DFT results

| crystal | space group | functional | result |
|---|---|---|---|
| yttrium palladium borocarbide (YPd2B2C) | I4/mmm | DFT (r2SCAN) | mean net atomic charge of Y from Bader analysis 1.90 e; mean net atomic charge of Pd from Bader analysis -0.43 e; mean net atomic charge of B from Bader analysis 0.79 e; mean net atomic charge of C from Bader analysis -2.62 e |
| Sr2Mn2SnO8 (strontium manganese tin oxide) | C2/m | r2SCAN+U | mean net atomic charge of Sr from Bader analysis 1.64 e; mean net atomic charge of Mn from Bader analysis 1.99 e; mean net atomic charge of Sn from Bader analysis 2.52 e; mean net atomic charge of O from Bader analysis -1.22 e |